Simulation summary

PET-OMAD-S (machine-learned potential) gives YScInN3 in I4mm a c44 of 109.7 GPa, a Hill-averaged Poisson ratio of 0.245, a longitudinal sound velocity v_l (polycrystalline) of 6.995 km s⁻¹, a polycrystalline shear wave velocity of 4.067 km s⁻¹ and a Debye temperature Θ_D from the average sound velocity of 575.2 K.
optB88-vdW predicts that TaWS2Se2 in #187 has a V/N of 20.6 Å3/atom.
revPBE gives W4Mo3N7 in P-6m2 (P-6m2 order with 21% unlike pairs) a density of states within about 0.4 eV of the Fermi energy of 0.556 states/eV per atom.
PBE+D3(BJ) gives In2SbAsSeTe5 in #6 (biaxially strained by +1% in the (001) plane) an E(ε) − E(0) of 1.116 meV per atom and an average in-plane normal stress (+ tensile, − compressive) of 0.630 GPa.
PET-OMat-S (machine-learned potential) gives MoVN2 in #166 (remark: without LO-TO splitting) a highest-frequency Γ mode without LO–TO splitting of 576 cm-1.
BLYP gives Hf2BiKO6 in #25 (10 GPa) a computed band gap of 3.38 eV.
GGA-PBEsol predicts that TiLa2CaO6 in #14 (-1.5% strain applied along the [010] axis) (remark: doubtful: the differences between the cells may be largely numerical noise or rounding) has a conduction-band effective mass of 1.64 m0.
PET-OMAD-S (machine-learned potential) gives PbBrI in #216 (4 GPa) a V/N of 32.4 Å3/atom.
GGA-PBE predicts that TiAlBaLaO6 in #216 (in the LaPbAlTiO6 lattice) (remark: doubtful) has a hole effective mass (harmonic mean over directions) of 1.083 m0.
GGA-PBE gives AlGa2P3 in #44 (applied [001]–[100] shear of +6.75%) a ⟨d_NN⟩ of 2.352 Å, a shortest Al–neighbor distance in the first coordination shell of 2.349 Å and a largest Al–ligand distance in the first coordination shell of 2.417 Å.
DFT-LDA predicts that NbTaO5 in #6 (remark: doubtful) has a conduction-band effective mass of 0.70 m0.
PET-OMAD-S (machine-learned potential) gives In2BP2As in Imm2 a V/N of 20.8 Å3/atom.